Calculated properties

r²SCAN+rVV10 gives EuZnSb2 (P4/nmm) an electrons per atom (filled shells, Eu 5d) of 1.9, an electrons per atom (filled shells, Eu 4f) of 6.9, a band centre from the Fermi level (filled shells, Eu 4f) of -0.30 eV, an electrons per atom (filled shells, Zn 3d) of 10, a band centre from the Fermi level (filled shells, Zn 3d) of -8.07 eV and an electrons per atom (filled shells, Sb 5s) of 1.6. r²SCAN+rVV10 gives C24H18N4 (P-1, triclinic) an electrons per atom (filled shells, C 2p) of 2.8, a band centre from the valence band top (filled shells, C 2p) of -4.84 eV, an electrons per atom (filled shells, H 1s) of 0.7, a band centre from the valence band top (filled shells, H 1s) of -5.85 eV, an electrons per atom (filled shells, N 2p) of 3.4 and a band centre from the valence band top (filled shells, N 2p) of -3.64 eV. r2SCAN predicts that YZr2Si2 (P4/mbm, tetragonal) has an electrons per atom (filled shells, Y 4d) of 2.2, a band centre from the Fermi level (filled shells, Y 4d) of -1.62 eV, an electrons per atom (filled shells, Zr 4d) of 3.2, a band centre from the Fermi level (filled shells, Zr 4d) of -1.71 eV, an electrons per atom (filled shells, Si 3p) of 3.0 and a band centre from the Fermi level (filled shells, Si 3p) of -2.78 eV. r2SCAN predicts that Nd5Ge3C (P63/mcm, hexagonal) has an electrons per atom (filled shells, Nd 5d) of 2.0, an electrons per atom (filled shells, Ge 4s) of 1.4, a band centre from the Fermi level (filled shells, Ge 4s) of -7.64 eV, an electrons per atom (filled shells, Ge 4p) of 3.1, a band centre from the Fermi level (filled shells, Ge 4p) of -1.40 eV and an electrons per atom (filled shells, C 2p) of 3.1. r2SCAN predicts that Tl2Ag2F7 (Cmmm, orthorhombic) has an electrons per atom (filled shells, Tl 6s) of 0.9, a band centre from the Fermi level (filled shells, Tl 6s) of -6.12 eV, an electrons per atom (filled shells, Tl 6p) of 0.6, a band centre from the Fermi level (filled shells, Tl 6p) of -5.73 eV, an electrons per atom (filled shells, Ag 4d) of 9.9 and a band centre from the Fermi level (filled shells, Ag 4d) of -2.30 eV. r2SCAN predicts that ZrTa2Ir2Ga2 (R-3m, rhombohedral) has an electrons per atom (filled shells, Zr 4d) of 3.1, a band centre from the Fermi level (filled shells, Zr 4d) of -2.03 eV, an electrons per atom (filled shells, Ta 5d) of 3.8, a band centre from the Fermi level (filled shells, Ta 5d) of -3.20 eV, an electrons per atom (filled shells, Ir 5d) of 7.8 and a band centre from the Fermi level (filled shells, Ir 5d) of -3.92 eV. r2SCAN gives MgGa2TeS6 (C2/c, monoclinic) an electrons per atom (filled shells, Ga 4s) of 0.9, a band centre from the valence band top (filled shells, Ga 4s) of -7.82 eV, an electrons per atom (filled shells, Ga 4p) of 1.7, an electrons per atom (filled shells, Te 5s) of 1.9, a band centre from the valence band top (filled shells, Te 5s) of -11.52 eV and an electrons per atom (filled shells, Te 5p) of 3.0. r2SCAN predicts that BaPd2Au3 (P6/mmm) has an electrons per atom (filled shells, Ba 5p) of 6.0, a band centre from the Fermi level (filled shells, Ba 5p) of -13.37 eV, an electrons per atom (filled shells, Pd 4d) of 9.6, a band centre from the Fermi level (filled shells, Pd 4d) of -2.15 eV, an electrons per atom (filled shells, Au 5d) of 9.7 and a band centre from the Fermi level (filled shells, Au 5d) of -4.37 eV. r2SCAN predicts that CrPt12Ga3 (P4/mmm, tetragonal) has an electrons per atom (filled shells, Cr 3d) of 4.9, a band centre from the Fermi level (filled shells, Cr 3d) of -2.15 eV, an electrons per atom (filled shells, Pt 5d) of 8.9, a band centre from the Fermi level (filled shells, Pt 5d) of -3.54 eV, an electrons per atom (filled shells, Ga 4s) of 1.3 and a band centre from the Fermi level (filled shells, Ga 4s) of -6.94 eV. r2SCAN gives Zr4Ti2Zn3C3 (C2/c, monoclinic) an electrons per atom (filled shells, C 2p) of 3.3 and a band centre from the Fermi level (filled shells, C 2p) of -3.17 eV. r²SCAN+rVV10 predicts that C32H28Cl2CuN4O2 (P-1) has an electrons per atom (filled shells, N 2p) of 3.2, a band centre from the valence band top (filled shells, N 2p) of -5.72 eV, an electrons per atom (filled shells, H 1s) of 0.7, a band centre from the valence band top (filled shells, H 1s) of -5.75 eV, an electrons per atom (filled shells, Cu 3d) of 9.3 and a band centre from the valence band top (filled shells, Cu 3d) of -2.15 eV. r²SCAN+U gives AcCoAsO6 (C2, monoclinic) an electrons per atom (filled shells, As 4s) of 0.7, a band centre from the valence band top (filled shells, As 4s) of -8.85 eV, an electrons per atom (filled shells, As 4p) of 1.1, a band centre from the valence band top (filled shells, As 4p) of -5.20 eV, an electrons per atom (filled shells, O 2p) of 4.8 and a band centre from the valence band top (filled shells, O 2p) of -2.55 eV. r²SCAN+rVV10 predicts that SrCa2YbSb2O (I4mm) has an electrons per atom (filled shells, Yb 5d) of 1.4, a band centre from the Fermi level (filled shells, Yb 5d) of -4.29 eV, an electrons per atom (filled shells, Yb 4f) of 13.9, a band centre from the Fermi level (filled shells, Yb 4f) of -0.10 eV, an electrons per atom (filled shells, Sb 5s) of 1.6 and a band centre from the Fermi level (filled shells, Sb 5s) of -9.56 eV. r2SCAN gives La4Ni2Cu (Cc, monoclinic) an electrons per atom (filled shells, Cu 3d) of 9.7 and a band centre from the Fermi level (filled shells, Cu 3d) of -3.14 eV. r²SCAN+rVV10 predicts that GaSF (Pnnm) has an electrons per atom (filled shells, F 2p) of 5.6 and a band centre from the valence band top (filled shells, F 2p) of -2.99 eV. r2SCAN predicts that TmPdZn (P-62m) has an electrons per atom (filled shells, Tm 5d) of 2.2, a band centre from the Fermi level (filled shells, Tm 5d) of -2.54 eV, an electrons per atom (filled shells, Pd 4d) of 9.4, a band centre from the Fermi level (filled shells, Pd 4d) of -3.67 eV, an electrons per atom (filled shells, Zn 3d) of 10 and a band centre from the Fermi level (filled shells, Zn 3d) of -7.35 eV. r2SCAN gives Sr2Zn3SnGe4 (P-4m2, tetragonal) an electrons per atom (filled shells, Zn 3d) of 10, a band centre from the Fermi level (filled shells, Zn 3d) of -7.79 eV, an electrons per atom (filled shells, Sn 5s) of 1.5, a band centre from the Fermi level (filled shells, Sn 5s) of -7.89 eV, an electrons per atom (filled shells, Sn 5p) of 2.7 and a band centre from the Fermi level (filled shells, Sn 5p) of -4.50 eV. r2SCAN predicts that Sc6RhCu2 (Immm, orthorhombic) has an electrons per atom (filled shells, Sc 3d) of 1.9, a band centre from the Fermi level (filled shells, Sc 3d) of -1.39 eV, an electrons per atom (filled shells, Rh 4d) of 8.4, a band centre from the Fermi level (filled shells, Rh 4d) of -2.73 eV, an electrons per atom (filled shells, Cu 3d) of 9.7 and a band centre from the Fermi level (filled shells, Cu 3d) of -3.57 eV. r2SCAN predicts that NaNiIO6 (P312, trigonal) has an electrons per atom (filled shells, Ni 3d) of 7.9, a band centre from the valence band top (filled shells, Ni 3d) of -2.69 eV, an electrons per atom (filled shells, I 5p) of 1.4, a band centre from the valence band top (filled shells, I 5p) of -6.12 eV, an electrons per atom (filled shells, O 2p) of 4.9 and a band centre from the valence band top (filled shells, O 2p) of -2.56 eV. r2SCAN gives SrIr2PdGa4 (R-3m, rhombohedral) an electrons per atom (filled shells, Ir 5d) of 8.1, a band centre from the Fermi level (filled shells, Ir 5d) of -2.79 eV, an electrons per atom (filled shells, Pd 4d) of 9.2, a band centre from the Fermi level (filled shells, Pd 4d) of -3.98 eV, an electrons per atom (filled shells, Ga 4s) of 1.2 and a band centre from the Fermi level (filled shells, Ga 4s) of -6.87 eV. r2SCAN gives Ba2AgZn3Sn4 (P-4m2) an electrons per atom (filled shells, Ba 5p) of 6.0, a band centre from the Fermi level (filled shells, Ba 5p) of -13.73 eV, an electrons per atom (filled shells, Ag 4d) of 9.8, a band centre from the Fermi level (filled shells, Ag 4d) of -4.96 eV, an electrons per atom (filled shells, Zn 3d) of 10 and a band centre from the Fermi level (filled shells, Zn 3d) of -7.50 eV. r²SCAN+rVV10 gives Na2ZnPo2 (Ibam, orthorhombic) an electrons per atom (filled shells, Zn 3d) of 10, a band centre from the valence band top (filled shells, Zn 3d) of -6.93 eV, an electrons per atom (filled shells, Po 6p) of 5.1 and a band centre from the valence band top (filled shells, Po 6p) of -1.58 eV. r2SCAN predicts that Bi3InMo2O12 (C2/c, monoclinic) has an electrons per atom (filled shells, In 5p) of 0.7, a band centre from the valence band top (filled shells, In 5p) of -3.15 eV, an electrons per atom (filled shells, Mo 4d) of 3.4, a band centre from the valence band top (filled shells, Mo 4d) of -4.26 eV, an electrons per atom (filled shells, O 2p) of 4.8 and a band centre from the valence band top (filled shells, O 2p) of -2.52 eV. r²SCAN+rVV10 predicts that Na3Y2AcTe6 (C2/m, monoclinic) has an electrons per atom (filled shells, Y 4d) of 1.8, an electrons per atom (filled shells, Ac 6d) of 1.9, an electrons per atom (filled shells, Ac 5f) of 0.5, a band centre from the valence band top (filled shells, Ac 5f) of -2.30 eV, an electrons per atom (filled shells, Te 5s) of 1.7 and a band centre from the valence band top (filled shells, Te 5s) of -9.99 eV. r2SCAN gives MnPdGe (P-62m, hexagonal) an electrons per atom (filled shells, Ge 4p) of 3.2 and a band centre from the Fermi level (filled shells, Ge 4p) of -3.89 eV. r²SCAN+rVV10 gives C8H8N2O2S4Zn (P-1) an electrons per atom (filled shells, N 2p) of 2.7, a band centre from the valence band top (filled shells, N 2p) of -7.36 eV, an electrons per atom (filled shells, H 1s) of 0.6, a band centre from the valence band top (filled shells, H 1s) of -5.70 eV, an electrons per atom (filled shells, Zn 3d) of 10 and a band centre from the valence band top (filled shells, Zn 3d) of -5.75 eV. r²SCAN+rVV10 predicts that TlEu2Se3 (Immm, orthorhombic) has an electrons per atom (filled shells, Se 4p) of 4.6 and a band centre from the Fermi level (filled shells, Se 4p) of -2.43 eV. r2SCAN predicts that PtZn4 (Im-3m, cubic) has an electrons per atom (filled shells, Pt 5d) of 9.4, a band centre from the Fermi level (filled shells, Pt 5d) of -3.95 eV, an electrons per atom (filled shells, Zn 3d) of 10 and a band centre from the Fermi level (filled shells, Zn 3d) of -7.23 eV. r2SCAN predicts that LaGdIn6 (P4/mmm, tetragonal) has an electrons per atom (filled shells, La 5d) of 2.5, a band centre from the Fermi level (filled shells, La 5d) of -2.12 eV, an electrons per atom (filled shells, La 4f) of 0.1, a band centre from the Fermi level (filled shells, La 4f) of -1.13 eV, an electrons per atom (filled shells, Gd 5d) of 2.4 and a band centre from the Fermi level (filled shells, Gd 5d) of -2.11 eV. r²SCAN+U+rVV10 gives NiFe2I6Br2 (P-3, trigonal) an electrons per atom (filled shells, Br 4p) of 5.4 and a band centre from the valence band top (filled shells, Br 4p) of -1.73 eV. r2SCAN predicts that Ce4Ga2O4S5 (P1) has an electrons per atom (filled shells, Ce 5d) of 1.4, a band centre from the Fermi level (filled shells, Ce 5d) of -4.27 eV, an electrons per atom (filled shells, Ce 4f) of 1.0, a band centre from the Fermi level (filled shells, Ce 4f) of -1.30 eV, an electrons per atom (filled shells, Ga 4s) of 1.2 and a band centre from the Fermi level (filled shells, Ga 4s) of -5.76 eV. r2SCAN gives Na2Pd(NO3)4 (P21/c, monoclinic) an electrons per atom (filled shells, Pd 4d) of 8.6, a band centre from the valence band top (filled shells, Pd 4d) of -1.65 eV, an electrons per atom (filled shells, N 2p) of 1.8, a band centre from the valence band top (filled shells, N 2p) of -8.81 eV, an electrons per atom (filled shells, O 2p) of 4.5 and a band centre from the valence band top (filled shells, O 2p) of -4.33 eV.